## AgCuSr₂Ba₂Sb₂ [P4̄m2]
HSE results
remark: doubtful: it includes the strain energy of another functional's geometry
formation energy referenced to the F4̄3m phases of BaSrAgSb and BaSrCuSb: 0.579 meV per atom

## Ag₃CuSr₄Ba₄Sb₄ [P4̄3m]
HSE results
remark: doubtful: it includes the strain energy of another functional's geometry
formation energy referenced to the F4̄3m phases of BaSrAgSb and BaSrCuSb: 0.415 meV per atom